{"formula": "B on Si's site near the interface of SiO2 on Si(001) (model 2)", "case": "within non-crystalline SiO₂, 0.6 Å from interface no. 1", "xc": "TASK", "remark": "one site in one model; shallow levels aren't counted", "stable charge state at the Si VBM [e]": 1, "q(E_F = E_C), Si [e]": -1}